Computed values

Task: estimate the HSE06 on r2SCAN geometries result for an In atom (bonded to 4 O; 3.43 Å from the defect) at interstitial H (charge -1; as H on metal; nearest metals Ga at 1.7 Å, Zn at 1.8 Å, Ga at 3.1 Å, In at 3.4 Å and In at 3.5 Å) in InGaZnO₄ (amorphous, low density, 4.75 g/cm³) (remark: such values missed their lab check, which had only other elements; a learned potential made the glass; usually not the lowest form at this charge).
Answer: ¹¹⁵In C_Q 280 MHz

Task: estimate the HSE06 on r2SCAN geometries result for an In atom (bonded to 5 O; 3.73 Å from the defect) at interstitial H (charge -1; as H on metal; nearest metals Zn at 1.8 Å, In at 1.9 Å, Zn at 2.4 Å, In at 3.3 Å and Zn at 3.4 Å) in a-In–Ga–Zn–O with cation ratio In:Ga:Zn = 2:1:2 (remark: such values missed their lab check, which had only other elements; a learned potential made the glass; usually not the lowest form at this charge).
Answer: ¹¹⁵In C_Q 173 MHz

Q: What does LAK on r2SCAN geometries give for an In atom (with a share of the trapped electrons; neighbours O at 2.26, 2.32, 2.47 and 2.51 Å; nearest metal Ga at 3.12 Å; 3.08 Å from the defect) at interstitial H (charge -1; as a hydroxyl; nearest metals Zn at 2.4 Å, In at 2.5 Å, In at 2.6 Å, In at 2.9 Å and In at 3.1 Å) in a-In–Ga–Zn–O with cation ratio In:Ga:Zn = 5:1:3 (remark: such values missed their lab check, which had only other elements; a learned potential made the glass; it may ionize in a larger cell; metals trap two of the electrons, and in HSE06 such forms are almost never as stable as charge +1; includes a lasting rearrangement of the glass)?
A: The ¹¹⁵In C_Q is -220 MHz and the asymmetry parameter η of the electric field gradient tensor is 0.41.

Q: What does HSE06 on r2SCAN geometries give for an In atom (bonded to 5 O; 2.99 Å from the defect) at interstitial H (charge +1; as a hydroxyl; nearest metals In at 2.6 Å, In at 2.8 Å, In at 2.9 Å, In at 3.0 Å and Ga at 3.1 Å) in a-In–Ga–Zn–O with cation ratio In:Ga:Zn = 2:2:1 (remark: such values missed their lab check, which had only other elements; a learned potential made the glass)?
A: The ¹¹⁵In C_Q is -353 MHz.

Q: What does LAK on r2SCAN geometries give for an In atom (bonded to 5 O; 3.40 Å from the defect) at interstitial H (charge -1; as H on metal; nearest metals In at 1.8 Å, In at 2.0 Å, In at 3.1 Å, In at 3.4 Å and In at 3.4 Å) in amorphous In₂O₃ (a-In₂O₃) (remark: such values missed their lab check, which had only other elements; a learned potential made the glass; usually not the lowest form at this charge; includes a lasting rearrangement of the glass)?
A: The ¹¹⁵In C_Q is -55 MHz.

Q: What does HSE06 on r2SCAN geometries give for an In atom (bonded to 5 O; 3.85 Å from the defect) at interstitial H (charge -1; as H on metal; nearest metals Ga at 1.6 Å, Ga at 2.0 Å, Ga at 2.8 Å, In at 3.2 Å and In at 3.2 Å) in amorphous In-Ga oxide (In:Ga = 1:1) (remark: such values missed their lab check, which had only other elements; a learned potential made the glass; usually not the lowest form at this charge)?
A: The ¹¹⁵In C_Q is 351 MHz.

Task: estimate the LAK on r2SCAN geometries result for an In atom (bonded to 5 O; 3.72 Å from the defect) at an O vacancy (charge 0; the missing O was bonded to 2 In and 1 Ga; nearest metals Ga at 1.6 Å, In at 1.9 Å, In at 2.6 Å, Zn at 2.7 Å and Zn at 2.9 Å) in a-In–Ga–Zn–O with cation ratio In:Ga:Zn = 2:1:1 (remark: such values missed their lab check, which had only other elements; a learned potential made the glass).
Answer: ¹¹⁵In C_Q -262 MHz

Q: What does LAK on r2SCAN geometries give for an In atom (with a share of the trapped electrons; neighbours O at 2.13, 2.23, 2.25 and 2.27 Å; nearest metal Zn at 2.78 Å; 1.54 Å from the defect) at an O vacancy holding one H (charge -1; as H on metal; the missing O was bonded to 2 In and 2 Ga; nearest metals In at 1.5 Å, Zn at 1.7 Å, In at 2.3 Å, Ga at 2.8 Å and Ga at 3.7 Å) in a-In–Ga–Zn–O with cation ratio In:Ga:Zn = 4:2:3 (remark: such values missed their lab check, which had only other elements; a learned potential made the glass; metals trap two of the electrons, and in HSE06 such forms are almost never as stable as charge +1)?
A: The ¹¹⁵In C_Q is 247 MHz and the asymmetry parameter η of the electric field gradient tensor is 0.07.